First-principles data

We ran DFT-PBEsol on Co4HfZrSi4 in Cmmm and found that its mean separation ⟨d⟩ between zirconium and its 16 closest neighbors is 2.941 angstrom.